Within r2SCAN, O migration by the interstitial mechanism in Ta5N6 (space group P63/mcm) (remark: not checked against measurements; the real crystal is probably full of vacancies, unlike this ideal one; a lower path may have been missed) is found to have a classical migration barrier in the [001] direction (no zero-point correction) of 2.00 eV and a zero-point-corrected activation energy for migration in the [001] direction of 1.95 eV.

Interstitial chlorine diffusion in NbN (space group P-6m2) (in its equilibrium configuration Cl kicks out a host N atom and occupies its site) was studied in PBEsol on rescaled r2SCAN geometries (remark: not checked against measurements; the small cell strains the interstitial, raising its energy; the small cell strains the saddle, raising its energy; a lower path may have been missed; reaching this path from the most stable site may cost more), where its classical migration barrier in the [001] direction (no zero-point correction) equals 3.28 eV and its diffusion barrier along [001] with r2SCAN zero-point correction equals 3.27 eV.

Interstitial helium diffusion in Ta (space group P42/mnm) was studied in PBEsol on rescaled r2SCAN geometries (remark: not checked against measurements), where its classical migration barrier in the [001] direction (no zero-point correction) equals 0.51 eV and its diffusion barrier along [001] with r2SCAN zero-point correction equals 0.49 eV.

Interstitial sulfur diffusion in Ti5Si3 (space group P63/mcm) was studied in r2SCAN+rVV10 on rescaled r2SCAN geometries (remark: not checked against measurements; a lower path may have been missed), where its classical migration barrier in the [001] direction (no zero-point correction) equals 3.44 eV and its diffusion barrier along [001] with r2SCAN zero-point correction equals 3.42 eV.

Interstitial boron diffusion in Ta4N5 (space group I4/m) was studied in PBEsol on rescaled r2SCAN geometries (remark: not checked against measurements; one hop wasn't confirmed by a DFT saddle, so a barrier may be higher; a lower path may have been missed), where its classical migration barrier in the [001] direction (no zero-point correction) equals 2.87 eV and its diffusion barrier along [001] with r2SCAN zero-point correction equals 2.86 eV.